Simulation summary

formula & symmetry & case & functional & remark & phonon thermal conductivity at 300 K including only the defect's force-constant perturbation and not its mass [W m⁻¹ K⁻¹] \\
\hline
3C-SiC & F-43m & Ti_i defect, charge +4, no free-carrier scattering, 1e20 defects/cm³ & r2SCAN + T-matrix and Boltzmann transport & this method missed its lab check on dopants that give free carriers; the defect's scattering is probably a little low; may not be converged in the phonon mesh & 268 \\